DFT results

We ran r2SCAN+rVV10//rev-vdW-DF2 on CCN* → C2* + N* on Ru/Si-terminated RuSi(110) with the CsCl structure (remark: not checked against measurements) and found that its reaction energy E_rxn, non-interacting separate adsorbates is 0.50 eV.